Computed values

WHfLi₂O₆ (R3), uniaxially strained by +1.2% along [0001]
functional: PBE
cell volume per atom: 11.0 Å3/atom

GaAlPSb (Pm)
functional: PBEsol
remark: without LO-TO splitting
highest Γ-point phonon frequency: 420 cm^-1